| formula | space group | system | functional | remark | result |
|---|---|---|---|---|---|
| cubic SrTiO₃ | Pm3̄m | Hf dopant on a Sr site (HfSr), using elemental reference phases for the atomic chemical potentials | rev-vdW-DF2 with HSE06 band edges | not checked against measurements | formation energy with the Fermi level at midgap -1.34 eV; most stable charge state with the Fermi level at midgap 2 e |
| Sn₄P₃ | R3̄m | relaxed using the r2SCAN functional | r2SCAN with spin–orbit coupling + Boltzmann transport with a constant relaxation time | the same calculation in r2SCAN missed its lab check on Hall coefficients for a constant mean free path; the mean Hall coefficient's sign depends on the scattering that is assumed | normal Hall coefficient at 295 K (low field along a, negative for n-type conduction) -2.30 ×10⁻¹⁰ m³/C; normal Hall coefficient at 295 K in a weak magnetic field parallel to c (negative for n-type conduction) -3.70 ×10⁻¹⁰ m³/C; 295 K ordinary Hall coeff. (low field, avg. over directions, − for electrons, + for holes) -2.77 ×10⁻¹⁰ m³/C |
| a-SiO₂ with an OH site density of 4.1 sites/nm² | - | reaction O-H* + Ru(EtCp)2 → O-Ru(EtCp)* + EtCpH (Ru(EtCp)2 = bis(ethylcyclopentadienyl)ruthenium) at a full inhibitor layer of trimethoxy(propyl)silane (bound by Si(nPr)(OMe)3 + H* → SiC5H13O2* + CH4O; 2.8 per nm²), less one molecule per cell,, 1.45 nm² supercell | optB88-vdW//r2SCAN+rVV10 | not checked against measurements; one patch of a glass that a learned potential made; the slab has a lower form | transition-state energy relative to the separated reactants 1.09 eV; ΔE‡ (from the adsorbed state) 2.19 eV; energy change of reaction from isolated reactants to adsorbed products 0.26 eV; ΔE, separated reactants → separated products 1.78 eV |
| amorphous mixed oxide of indium, gallium and zinc in the atomic proportions 1:3:6 | - | Zn atom (neighbours O at 1.94, 1.96, 1.99 and 2.03 Å; H at 1.81 Å; nearest metal Zn at 2.84 Å; 1.81 Å from the defect) at interstitial H (charge 0; as H on metal; nearest metals Zn at 1.8 Å, Zn at 2.4 Å, Ga at 2.7 Å, Ga at 2.8 Å and In at 3.3 Å) | LAK on r2SCAN geometries | a learned potential made the glass; the structure isn't a minimum in HSE06; the isotropic part lacks core polarization; this form is never the stable one in HSE06 | isotropic part of the ⁶⁷Zn hyperfine interaction -54.2 MHz; ⁶⁷Zn hyperfine coupling Axx (smallest-magnitude principal value) -40.8 MHz; intermediate-magnitude principal value of the ⁶⁷Zn hyperfine tensor -50.3 MHz; largest-magnitude principal value of the ⁶⁷Zn hyperfine tensor -71.7 MHz |
| missing nitrogen atom near the interface of Al₀.₂₅Ga₀.₇₅N coherently grown on GaN(0001) | - | 1.6 Å into the Al0.25Ga0.75N from interface 2, the N face, (000-1), of GaN against Al0.25Ga0.75N, at a site bonded to 1 Al + 3 Ga | HSE06 | one site in one model; this method missed its lab check | Fermi contact coupling of 69Ga at the atom carrying the most spin, charge state +2 81.5 MHz |
| HF on clean monoclinic WO₃(001) | - | molecular adsorbate, areal density 0.92 nm⁻² | HSE06-D3//r2SCAN+rVV10 | not checked against measurements | E_slab+ads − E_slab − E_ads,free -0.54 eV |
| vacancy-compensated Mg-doped Hf₀.₅Zr₀.₅O₂ (monoclinic, P21/c) with 3.12% Mg on cation sites and 1.56% vacancies on O sites | - | film constrained in plane to the (001) net of the polar phase, biaxially strained by -1%, own lowest-energy orientation, alloy modeled by one Zr₁₆Hf₁₅MgO₆₃ SQS | r2SCAN+rVV10 | - | CN_eff(Mg) 5.8; mean bond length of magnesium atoms 2.110 Å; CN_eff(Hf) 6.6; mean bond length of hafnium atoms 2.115 Å; CN_eff(Zr) 6.6; mean bond length of zirconium atoms 2.126 Å |
| AlN(10-10), with one NH2 on each top Al and one H on each top N | - | band of the scissor of NH2 bonded to Al (mixed with the scissor of NH2 bonded to Al and Mo; 5 modes per cell) at the reacting site after the step N-H* + MoO2Cl2 → N-MoO2Cl* + HCl, 0.9 nm² cell | rev-vdW-DF2 | the product may have lower forms | intensity-weighted average harmonic wavenumber 1529 cm⁻¹ |
| HfO₂ | Pca2₁ | F dopant on an O site (FO), charge 0, spin 1/2, on the O site with 3 Hf at a mean 2.10 Å, about C1 symmetry, nucleus: O with 4 Hf at 2.12 to 2.21 Å, 2.14 Å from the atom with the most spin | r2SCAN on HSE06 geometries | this charge is never the stable one; the electron may be partly the host's own | electric quadrupole interaction constant eQV_zz/h of O-17 0.81 MHz; net unpaired spin inside the atomic Voronoi polyhedron 0.092 electrons |
| electron-impact fragmentation of ZrClBr gas into the cation ZrCl⁺ and the atomic anion Br⁻ | - | - | PBE0-D3(BJ)//ωB97X-D3(BJ) | not checked against measurements | 0 K thermochemical limit for the reaction 7.99 eV |
| amorphous mixed oxide of indium, gallium and zinc in the atomic proportions 1:3:2 | - | O atom (neighbours Ga at 1.92 Å (which has 4 O), Ga at 1.93 Å (4 O), In at 2.14 Å (5 O); 2.51 Å from the defect) at an O vacancy (charge +2; the missing O was bonded to 1 In and 3 Ga; nearest metals Ga at 2.2 Å, In at 2.3 Å, Ga at 2.5 Å, Ga at 2.6 Å and Ga at 3.0 Å) | LAK with a full core hole on r2SCAN geometries | such values missed their lab check; a learned potential made the glass | ΔE_onset (O K-edge XAS, relative to the same atom without the defect) -0.37 eV; O K-edge XAS centroid shift vs. the same atom in the defect-free structure 0.07 eV |
| the gas-phase ligand exchange Mo(CH2CHCH2)Cp(CO)2 + AlH3 → MoHCp(CO)2 + AlH2(CH2CHCH2) | - | - | PW6B95-D3(BJ)//ωB97X-D3(BJ) | not checked against measurements; one step's saddle wasn't found in DFT | ΔHTS (298 K, singlet, step 1 of 2, vs. separated reactants) 46.9 kJ/mol |
| Ga-Zn-O in the amorphous phase (Ga:Zn at. ratio 1:2) | - | Ga atom (bonded to 5 O at 1.92 to 2.17 Å), pristine, quenched model 2 | HSE06 on r2SCAN geometries | such values missed their lab check; a learned potential made the glass | ⁷¹Ga QCC (C_Q) -10.4 MHz |
| reaction of NH₂O⁻(aq) with the low-k SiOCH model cluster Si(CH₃)(OH)₂-OSiH₃ that cleaves the Si–O bond | - | with 3 extra explicit water molecules and 1 M etchant, via an associative route | ωB97M-V/C-PCM//B3LYP-D4 | this method missed its lab check | ΔGRC relative to isolated reactants (T = 25 °C) -31.3 kJ/mol; Gibbs free energy of the first transition state (Si-O bond formation) relative to the separated reactants at 25 °C 19.1 kJ/mol; free energy ΔG of the reaction intermediate referenced to infinitely separated reactants (adduct, 25 °C) 7.4 kJ/mol; Gibbs free energy of TS2 (Si–O bond cleavage) relative to the separated reactants at 25 °C 26.8 kJ/mol; relative Gibbs energy of the post-reaction complex (25 °C, separated reactants as zero) -18.1 kJ/mol |
| gas-phase reaction [Mg(iPr)2]2 → 2 Mg(iPr)2 | - | - | CCSD(T)//PBE0-D3(BJ) | not checked against measurements | reaction enthalpy for dissociation at 298 K 116.7 kJ/mol |
| β-Ga₂O₃ | - | C dopant on an O site (CO), charge +3, spin 1/2, on the O site with 3 Ga at a mean 1.91 Å, about C1 symmetry, nucleus: C with 2 O at 1.37 to 1.40 Å and 1 Ga at 2.01 Å, part of the defect and with the most spin | DD-PBE0 on HSE06 geometries | this charge is never the stable one | isotropic HFCC for ¹³C 127 MHz; b(¹³C) (where A∥ = a + 2b) 69.6 MHz; net unpaired spin inside the atomic Voronoi polyhedron 0.652 electrons |
| HfSiO4 | I41/amd | vacancy of Si, charge 0, spin 1, about C1 symmetry | r2SCAN on HSE06 geometries | such values missed their lab check; a lower, rearranged state exists; the state is in doubt; not corrected for spin contamination | ZFS parameter D (spin-spin only) 51703 MHz; unsigned ZFS E value (electron spin dipolar term only) 238 MHz |
| AlSb | F-43m | Mg on Al's site, charge -1 | r2SCAN | - | Mg–Sb distance to the 4 nearest Sb neighbors 2.76 Å; force constant k of the Mg–Sb stretch (4 nearest Sb atoms) 4.1 eV/Å² |
| diamond cubic Si | Fd3̄m | Sc at an interstitial site (Scᵢ), charge 0, spin 3/2, about Td symmetry, nucleus: Si with 4 Si at 2.35 to 2.36 Å, 8.06 Å from the atom with the most spin, mean of 24 alike | r2SCAN on HSE06 geometries | the ground state is unsure; sensitive to the k-mesh | net unpaired spin inside the atomic Voronoi polyhedron 0.007 electrons |
| gas-phase dissociative ionization e⁻ + Mo(Me-amd) → Mo + Me-amd⁺ (rearranged) + 2 e⁻ | - | Me-amd: N,N'-dimethylacetamidinato | B2GP-PLYP-D3(BJ)//ωB97X-D3(BJ) | not checked against measurements | 0 K thermochemical limit for the reaction 10.99 eV |
| non-crystalline InGaZnO₄ formed by cooling at 3 kelvin per picosecond | - | O atom (bonded to 2 Ga and 1 Zn at 1.86 to 2.00 Å), pristine, quenched model 3 | HSE06 on r2SCAN geometries | such values missed their lab check; a learned potential made the glass | oxygen-17 quadrupolar coupling C_Q 3.32 MHz |
| surface reaction I2_ads → 2 I_ads at the Al/Sc-terminated (111) surface of Al₃Sc | - | - | rev-vdW-DF2 | this method missed its lab check; no saddle, as the path falls straight to the products; a reactant or product has no intact minimum | peak energy of the proposed reaction pathway with respect to the gaseous reactant -1.72 eV |
| gas-phase ion-pair formation e⁻ + InMe3(C2H4) → InMe3⁻ + C2H4⁺ + e⁻ | - | - | r2SCAN-D4//ωB97X-D3(BJ) | not checked against measurements | 0 K thermochemical limit for the reaction 10.12 eV |
| CdS | P6₃mc | glide on (101̄0) with slip vector 1/3[1̄21̄0], slip between the closely spaced atomic planes, d = 1.20 Å | PBEsol on r2SCAN geometries | not checked against measurements | unstable stacking fault energy γ_usf with relaxation only normal to the slip plane 986 mJ/m² |
| gas-phase dissociative ionization e⁻ + SiI(NMe2) → Si(NMe2) + I⁺ + 2 e⁻ | - | - | ωB97M-V//ωB97X-D3(BJ) | not checked against measurements | 0 K thermochemical limit for the reaction 13.34 eV |
| amorphous mixed oxide of indium, gallium and zinc in the atomic proportions 1:1:2 | - | O atom (bonded to 2 In and 2 Zn; 2.92 Å from the defect) at interstitial H (charge -1; as a hydroxyl; nearest metals Zn at 2.4 Å, Zn at 2.4 Å, Zn at 2.5 Å, Ga at 2.8 Å and In at 3.0 Å) | LAK on r2SCAN geometries | such values missed their lab check; a learned potential made the glass; it may ionize in a larger cell; metals trap two of the electrons, and in HSE06 such forms are almost never as stable as charge +1 | oxygen-17 quadrupolar coupling C_Q 2.69 MHz |
| Zn and Nb co-doped wurtzite GaN (4.17% and 2.08% of cation sites, respectively) | - | zero stress, one Ga₄₅Zn₂NbN₄₈ SQS supercell, coherent switching path through the planar layered-hexagonal structure | r2SCAN+rVV10 | not checked against measurements | ferroelectric switching barrier 442.1 meV per formula unit; energy offset of the reversed-polarization state from the starting state, without dopant migration 0.7 meV per formula unit; Psp (half the switching charge along c) 133.1 μC cm⁻² |
| isolated system of one neutral nitrogen atom and one neutral rhenium atom | - | lowest state found, E(AB) − E(A) − E(B) | scalar-relativistic r2SCAN | not checked against measurements | V(r = 0.2 Å) 8255.1 eV; V(r = 0.25 Å) 5050.0 eV; V(r = 0.3 Å) 3287.2 eV; V(r = 0.35 Å) 2203.5 eV; V(r = 0.4 Å) 1517.5 eV; V(r = 0.45 Å) 1075.9 eV |
| rutile-phase TiO₂ | - | commensurately strained (111) thin film on SnO₂, film space group Cc | r2SCAN+rVV10 | not checked against measurements | energy cost of straining the stress-free cell 141.8 meV per formula unit; mean biaxial stress (negative if compressive) 12.3 GPa; εin-plane imposed through the basal lattice constant (tensile strain positive) 3.56 %; εin-plane imposed through lattice constant c (tensile strain positive) 8.48 % |
| 4H-SiC | - | Hg dopant on a Si site (HgSi), energetically preferred configuration in each charge state | r2SCAN | not checked against measurements | P_min (q = -2, EF at VBM), lowest principal value of the elastic dipole tensor Pij (P > 0 for expansion) 14.4 eV; intermediate principal double-force moment of the defect (elastic dipole, positive = expansive), charge -2, Fermi level at the top of the valence band 14.4 eV; largest eigenvalue of the defect force-dipole tensor at charge -2, with the Fermi level at the valence band edge (positive when the defect expands the lattice) 23.4 eV |
| solid phase of Lu(C₅H₅)₃ | - | molecular crystal, space group P212121, 4 formula units per primitive cell, hypothetical packing copied from the Yb analogue | rev-vdW-DF2 | this method missed its lab check on differences between like compounds | ZPE(gas) − ZPE(crystal) -3.7 kJ/mol |
| Si₂H₆* → SiH₃SiH₂* + H* on Mo(110) already carrying 8.9 × 10¹⁴ Cl adatoms/cm² | - | surface cell area 1.12 nm² | optB88-vdW//rev-vdW-DF2 | not checked against measurements; an adsorbed state may be short-lived; the layer rearranges into a higher form than its reference, and a lower one may exist | reaction energy with each species adsorbed separately 0.21 eV |